With HSE, we obtain for Ru$_{4}$CoIr$_{7}$ intermetallic (No. 5) (-3.6% strain along the [010] axis, no transverse cell relaxation) a computed bandgap energy of 0.0 eV.